Calculated properties

formula & space group & system & theory & remark & residual resistivity in the dilute limit [μΩ cm per at.%] \\
\hline
NiAl & Pm-3m & Mn on Ni's site & RPBE + defect scattering theory & not checked against measurements; it's magnetic in only some functionals & 11.1 \\